DFT results

Within a collision-limit estimate on r2SCAN-D4//PBE0-D3(BJ), the gas-phase reaction ZrH → Zr + H (remark: not checked against measurements; spin-orbit coupling is treated only roughly; a ground state's spin is unsure) is found to have a log10 of an upper bound on the high-pressure rate constant in s⁻¹ (200 °C) of -16.6, a log10 of an upper bound on the high-pressure rate constant in s⁻¹ (300 °C) of -11.1 and a log10 of an upper bound on the high-pressure rate constant in s⁻¹ (400 °C) of -7.2.
hexafluorobutadiene adsorbed on bare monoclinic HfO2(-111) (coverage 0.76 per nm², reacted: split into C4F5 (on Hf and O) and F (on Hf), 1 C-F bond opened) was studied in HSE06-D3//r2SCAN+rVV10 (remark: not checked against measurements; other products may be lower), where its reactive adsorption energy from the gas (negative if exothermic) equals -2.77 eV.
Within r2SCAN, S at the Σ19 (116)[1-10] symmetric tilt grain boundary in bcc Mo (interstitial, 3.27 solute atoms per nm²) (remark: the solute changed the boundary's structure) is found to have a shortest S-Mo distance of 2.36 Å, a Bader charge of the S solute of -1.24 e and an expansion normal to the boundary, relative to the clean one of 0.29 Å.
Substitutional copper on the hafnium site in ordered Hf0.5Zr0.5O2 (Pc, #7) (polar orthorhombic phase, Hf and Zr in alternate (001) planes, charge -2, spin 1/2, about C1 symmetry, nucleus: Hf with 7 O at 2.04 to 2.30 Å, 3.65 Å from the atom with the most spin) was studied in DD-PBE0 on HSE06 geometries (remark: hardly checked against measurements for such a metal; the isotropic part lacks core polarization), where its isotropic ¹⁷⁷Hf hyperfine coupling a equals 2.67 MHz and its axial ¹⁷⁷Hf hyperfine coupling b (A∥ = a + 2b) equals 0.50 MHz.
An O atom (bonded to 1 Ga and 3 Zn; 3.93 Å from the defect) at an O vacancy holding two H (charge +2; as one H on metal and a hydroxyl; the missing O was bonded to 2 In and 2 Ga; nearest metals Ga at 1.8 Å, Ga at 2.2 Å, In at 2.4 Å, In at 2.5 Å and Zn at 3.5 Å) in amorphous mixed oxide of indium, gallium and zinc in the atomic proportions 4:2:3 was studied in LAK on r2SCAN geometries (remark: such values missed their lab check; a learned potential made the glass), where its quadrupole coupling C_Q of ¹⁷O equals 4.16 MHz.
Within HSE06 on r2SCAN geometries, an O atom (bonded to 4 In at 2.12 to 2.40 Å) in glassy In2O3 (pristine structure from quench run 4) (remark: such values missed their lab check; a learned potential made the glass) is found to have a quadrupole coupling C_Q of ¹⁷O of 3.64 MHz.
Within harmonic transition-state theory on r2SCAN+rVV10//rev-vdW-DF2, the step with initial state cyclo[C(CHC)CHCHCHCH]* and final state CHCHCHC(CH)CHC* on Ru (0001) (remark: the same calculation in rev-vdW-DF2 missed its lab check on barriers) is found to have a log10 of the forward rate constant in s⁻¹ (200 °C) of 2.5, a log10 of the forward rate constant in s⁻¹ (300 °C) of 4.3, a log10 of the forward rate constant in s⁻¹ (400 °C) of 5.5 and a log10 of the backward rate constant in s⁻¹ (300 °C) of 5.7.
Within PBEsol on HSE06 geometries, a gallium–phosphorus divacancy in zinc-blende gallium monophosphide (charge -1, spin 1/2, about Cs symmetry, nucleus: Ga with 3 P at 2.33 to 2.34 Å, with the most spin, mean of 2 alike) (remark: this charge is never the stable one) is found to have a net spin on the atom (in its Voronoi cell) of 0.221 electrons.
Within rev-vdW-DF2 on r2SCAN+rVV10 geometries, a single Au adatom on suspended graphene containing a H-passivated divacancy, one H on each of its 4 edge atoms (remark: not checked against measurements) is found to have a barrier to pass through the sheet from where it lands of 2.13 eV.
Within rev-vdW-DF2, the splitting of cyclo[C(CH)CCHCHCH] into cyclo[C(CH)CCCHCH] and atomic hydrogen on silicon-terminated IrSi(011) (all species adsorbed, axes b < a < c) (remark: not checked against measurements) is found to have a reaction energy (each species adsorbed separately) of 0.14 eV.
Substitutional silver on the silicon site in α-quartz silicon(IV) oxide (charge -2, spin 1/2, about C2 symmetry, nucleus: O with 1 Si at 1.55 Å and 1 Ag at 2.19 Å, 2.19 Å from the atom with the most spin, mean of 2 alike) was studied in HSE06, where its principal ¹⁷O hyperfine value (smallest in size) equals -26.9 MHz, its principal ¹⁷O hyperfine value (middle in size) equals -27.0 MHz, its principal ¹⁷O hyperfine value (largest in size) equals -66.1 MHz and its core-polarization part of the isotropic ¹⁷O hyperfine coupling equals 10.3 MHz.
gaseous V(NH2)3 (name: triamidovanadium) was studied in ωB97M-V without VV10//ωB97X-D3(BJ), where its dipole moment equals 0.53 D.
Within LAK on r2SCAN geometries, an In atom (bonded to 6 O; 3.97 Å from the defect) at an O vacancy holding one H (charge +1; as H on metal; the missing O was bonded to 2 In and 1 Ga; nearest metals In at 1.8 Å, In at 2.0 Å, Ga at 2.8 Å, In at 3.6 Å and Ga at 3.7 Å) in amorphous In-Ga mixed oxide with a molar In-to-Ga ratio of 1:1 (remark: such values missed their lab check, which had only other elements; a learned potential made the glass; includes a lasting rearrangement of the glass) is found to have a quadrupole coupling C_Q of ¹¹⁵In of 237 MHz.
the dissociation of aqueous [MnF2(H2O)4] into H⁺ and [MnF2(OH)(H2O)3]⁻ was studied in r2SCAN-D4/SMD//B3LYP-D4 with 12 explicit outer waters (remark: the same calculation in ωB97M-V/SMD missed its lab check; the method's mean absolute error on like measurements is 2.6 log units), where its pKa at 25 °C equals 9.2.
Within ωB97M-V/SMD//B3LYP-D4, the aqueous cleavage of the Si-O bond of Si(OH)3-OH by HF with H3O⁺ (3 further explicit waters, etchant at 1 mol/L, its parts already together, associative path) (remark: this method missed its lab check) is found to have a Gibbs energy of the reactant complex relative to the separated reactants (25 °C) of 25.6 kJ/mol, a Gibbs energy of the first transition state relative to the separated reactants (Si-F forms and 3 H transfers, 25 °C) of 59.3 kJ/mol, a Gibbs energy of the intermediate relative to the separated reactants (adduct, 25 °C) of 13.0 kJ/mol, a Gibbs energy of the second transition state relative to the separated reactants (Si-O breaks, 25 °C) of 20.5 kJ/mol and a Gibbs energy of the product complex relative to the separated reactants (25 °C) of -2.8 kJ/mol.
Within r2SCAN+rVV10, a C atom (in C5O5W; bonded to O and W, and to Cu of the surface; one of 2 alike) of reacted W(CO)6 (split into C5O5W (on Cu) and CO (on Cu)) on pristine copper (111) substrate (coverage 1.14 × 10¹⁴ cm⁻²) (remark: other products may be lower) is found to have a bond length C-O of 1.16 Å, a bond length C-W of 2.04 Å, a bond length C-Cu (to the surface) of 2.45 Å and a height above the adsorbate-free surface's top heavy atom of 2.4 Å.
Within HSE06 on r2SCAN geometries, the Frank partial of interstitial type in BAs (F-43m) (Burgers vector 1/3⟨111⟩, line along ⟨110⟩, fault plane (111), core structure: 5/7 ring, with every atom fourfold, dipole array with cores 17 Å apart) (remark: this method missed its lab check; the cell has little or no gap, so it may not be converged; an electronic state is unsure) is found to have a highest filled level above the bulk valence band (over both cores, with a bulk gap of 1.84 eV) of 0.24 eV and a lowest empty level above the bulk valence band (over both cores, with a bulk gap of 1.84 eV) of 0.48 eV.
a near-interface oxygen vacancy at Al2O3/4H-SiC(0001) (0.5 Å into the amorphous Al2O3 from interface 2, the C face, (000-1), of 4H-SiC against Al2O3, at a site bonded to 1 Al + 1 C) was studied in r2SCAN (remark: one site in one model; a metastable level in HSE06; includes a wider rearrangement of the stack; the carrier is trapped on other atoms nearby; not converged with the cell's size; the same calculation in HSE06 missed its lab check), where its transition level above valence band of 4H-SiC (0/-1) equals 1.23 eV and its transition level above valence band of 4H-SiC (-1/-2) equals 0.81 eV.
Within r2SCAN, interstitial Zn in rutile GeO2 (P42/mnm) is found to have a Bader charge of the Zn atom (defect charge +2) of 1.33 e.
Migration of the fluorine interstitial in Al (aluminium) (Fm-3m, #225) was studied in PBEsol + harmonic transition-state theory on rescaled r2SCAN geometries and vibrations (remark: not checked against measurements; most of the impurity would be trapped at vacancies, so a measured diffusivity would be lower), where its log10 of the diffusivity in m²/s (100 °C) equals -13.8, its log10 of the diffusivity in m²/s (400 °C) equals -10.7, its log10 of the diffusivity in m²/s (800 °C) equals -9.2, its activation energy of diffusion (Arrhenius slope at 400 °C) equals 0.52 eV and its log10 of the diffusion prefactor D0 in m²/s (400 °C) equals -6.8.
Within r2SCAN+rVV10, the reaction (O)2Zr(NEtMe)2* + H2O → (O)2Zr(NEtMe)(OH)* + HNEtMe (co-reactant's ligand exchange; following O-H* + Zr(NEtMe)4 → O-Zr(NEtMe)3* + HNEtMe and then O-H* + O-Zr(NEtMe)3* → (O)2Zr(NEtMe)2* + HNEtMe; the grafted Zr is bonded to four O of the surface) on hydroxylated (-111) surface of monoclinic ZrO2, bearing 4.5 bridging OH groups per square nanometre (cell cross-section 1.33 nm² parallel to the surface) (remark: the reference surface relaxed to a lower form) is found to have a length of the new Zr-O bond in the product of 2.22 Å and a length of the new H-O bond in the product of 0.96 Å.
Within r2SCAN+rVV10, a free-standing HfO2 slab (parent phase: polar orthorhombic Pca21, orientation: (001), cation layers: 6) (polar axis c, 1×2 cell, with 2 × (OH⁻ added on the positive face and H⁺ added on the negative face), doped with 1 La for Hf and 1 F for O per 52 Å² cell, dopants in the outermost cation layer at the polarization's negative face) (remark: not checked against measurements) is found to have a mean effective coordination number of La of 3.9, a mean bond length of La of 2.322 Å, a mean Bader charge of La of 2.18 e, a mean number of cations bound to F of 1, a mean bond length of F of 2.030 Å and a mean Bader charge of F of -0.78 e.
HfO2, tetragonal, S.G. P42/nmc, cation sites 3.12% Al and 3.12% Ta (cell and ions relaxed to zero stress, single Hf30AlTaO64 SQS cell) was studied in PBEsol (remark: the same calculation in r2SCAN+rVV10 missed its lab check; the tetragonal cell is distorted, and is tetragonal only on average), where its energy relative to the polar Pca21 phase equals 50.0 meV per formula unit.
Tricarbonyl(trimethylenemethane)ruthenium adsorbed on a full inhibitor layer of bis(dimethylamino)dimethylsilane (bound by SiMe2(NMe2)2 + H* → SiC4H12N* + C2H7N; 1.9 per nm²) on amorphous RuO2 film on Ru(0001) bearing 3.8 OH/nm² (model of the native oxide on Ru) (cell footprint 1.57 nm²) was studied in r2SCAN+rVV10 (remark: not checked against measurements; one patch of a glass that a learned potential made), where its molecular adsorption energy (negative if bound) equals -0.66 eV.
Within r2SCAN, interstitial H at the (211) twin boundary in θ-CuAl2 (solute coverage of 1.36 nm⁻²) (remark: may include another fault beside the boundary) is found to have a shortest H-Al distance of 1.79 Å and an expansion normal to the boundary, relative to the clean one of 0.02 Å.
Within HSE06 on r2SCAN+rVV10 geometries, (In, Ta):ZrO2, antipolar orthorhombic Pbca, In/(all cations) = 6.25%, Ta/(all cations) = 6.25% (cell and ions relaxed to zero stress, single Zr28In2Ta2O64 SQS cell) (remark: not checked against measurements) is found to have a theoretical band gap (counting any defect levels) of 5.26 eV.
HCl* on O-precovered Ir(111), 5.8 O nm⁻² (1.03 nm² of surface per periodic cell) was studied in rev-vdW-DF2 (remark: this method missed its lab check on clean surfaces; an adsorbed state may be short-lived), where its adsorption energy (negative if bound) equals -0.50 eV and its change in adsorption energy from the clean surface (positive if weaker) equals -0.23 eV.
Within HISS, V_O near the interface of HfO2/SiO2 on Si0.75Ge0.25(001) pseudomorphically strained to Si (1.2 Å into the amorphous SiO2 from interface 1, the upper (001) face of Si0.75Ge0.25 against SiO2, total charge +1, reaction: among the atoms of Si-H-Si, a step that breaks Si-H and forms O-H) (remark: one path at one site in one model; a more direct path may be much lower; the products have a lower arrangement; not checked against measurements) is found to have a reverse barrier of 1.30 eV.
Within r2SCAN+rVV10, tetragonal (P42/nmc) Hf0.5Zr0.5O2 with Zn on 3.12% of the cation sites and compensating vacancies on 1.56% of the O sites (stress-free, one quasi-random Zr16Hf15ZnO63 cell) (remark: this method missed its lab check; functionals disagree widely) is found to have a mean static permittivity (at fixed strain) of 55.2, a lowest principal static permittivity (at fixed strain) of 19.0, a middle principal static permittivity (at fixed strain) of 70.9 and a highest principal static permittivity (at fixed strain) of 75.7.
Within r2SCAN+rVV10, calcium-doped wurtzite ZnO (16.7% of cation sites) (cell and ions relaxed to zero stress, single Zn40Ca8O48 SQS cell) is found to have a mean Bader charge of Zn of 1.27 e, a mean Bader charge of Ca of 1.54 e and a mean Bader charge of O of -1.32 e.
Within PBEsol ΔSCF on r2SCAN+rVV10 geometries, a surface Al atom (bonded to F and 4 O, and to O of the adsorbate; 1.7 Å below the adsorbate-free surface's top heavy atom) beside intact adsorbed EtOH on a-Al2O3 with F coverage of 7.2 nm⁻² (coverage 0.90 × 10¹⁴ cm⁻²) (remark: its lab check passed, but had no case like this; one small patch, and a learned potential made the glass; the surface is metastable, as it has a lower form) is found to have a core-level Al 2p3/2 binding-energy shift (relative to the substrate's own line) of 0.65 eV.
The reaction Si-O + HBr → Si-Br + H-O of one molecule with one Si-O bond in porous organosilicate glass (SiCOH) with two methyl groups to three Si (modelled as Si27C18O45H54) (at one 1.61 Å bond picked as typical, with the attacked Si bonded to 4 O, and the leaving O to 2 Si at an angle of 143° to the bond) was studied in r2SCAN+rVV10 (remark: this method missed its lab check on reaction energies; the glass is a bond-switching model), where its reaction energy (from the free gas and the empty glass, negative if favourable) equals 0.43 eV.